Calculated properties

PBEsol predicts that CuLiGe in Cmcm has a net magnetic moment of 0.00 μB/atom.
r2SCAN gives AcLaNa$_{2}$O$_{4}$ in P2$_{1}$/m a net magnetic moment of 0.00 μB/atom.
r²SCAN+rVV10 predicts that Rb4CuO2I2 in Fmmm has a net magnetic moment of 0.00 μB/atom.
r²SCAN+rVV10 predicts that CuTeSeBr in P2$_{1}$/c has a net magnetic moment of 0.00 μB/atom.
PBE gives Y$_{2}$CaO$_{4}$ in Fd$\bar{3}$m a net magnetic moment of 0.00 μB/atom.
r2SCAN predicts that TaTiO$_{4}$ in Cmmm has a net magnetic moment of 0.15 μB/atom.
r2SCAN gives ZrFeIr2Pt2 in I4/mmm a net magnetic moment of 0.00 μB/atom.
r2SCAN predicts that ordered Ga$_{0.5}$Al$_{0.5}$GeTe in P2$_{1}$/m has a net magnetic moment of 0.00 μB/atom.
r²SCAN+U+rVV10 predicts that CrTl$_{3}$Br$_{4}$Cl in C2/c (remark: the magnetic order is undecided) has a net magnetic moment of 0.44 μB/atom.
r²SCAN+rVV10 gives SnCsAs in P6$_{3}$mc a net magnetic moment of 0.00 μB/atom.
r2SCAN gives ordered Ta$_{1.5}$Nb$_{0.5}$Os$_{2}$Ga in R$\bar{3}$m a net magnetic moment of 0.00 μB/atom.
r2SCAN gives YCoB2 in Pnma a net magnetic moment of 0.00 μB/atom.
r2SCAN gives CaF2-type UN$_{2}$ a net magnetic moment of 0.00 μB/atom.
r2SCAN gives Mn$_{2}$WB$_{2}$ in P4$_{2}$/mnm a net magnetic moment of 0.85 μB/atom.
r2SCAN predicts that AuRaH$_{3}$ in P4/mbm has a net magnetic moment of 0.00 μB/atom.
r²SCAN+U predicts that FeTa2O6 in P42/mnm has a net magnetic moment of 0.00 μB/atom.